Calculated properties

| compound | system | theory | remark | binding energy Eb of the aluminum 2p3/2 level with respect to the vacuum level of the surface without adsorbates (calibrated to one measured line) [eV] |
|---|---|---|---|---|
| amorphous Al2O3 bearing 7.2 fluorine atoms per square nanometer | Al atom (in C2H6Al; bonded to 2 C, and to 2 F of the surface) of reacted AlMe3 (split into C2H6Al (on F) and CH3 (on Al)), adsorbate coverage of 0.90 per nm² | HSE06 ΔSCF on r2SCAN+rVV10 geometries | its lab check passed, but had no case like this; one small patch, and a learned potential made the glass; the surface is metastable, as it has a lower form; its calibration, in a metal, may not carry over; other products may be lower | 80.87 |